DFT results

| formula | space group | method | calculated band gap E_g [eV] |
|---|---|---|---|
| NiGe₄ | P3₁21 | hybrid DFT (HSE06) | 0.00 |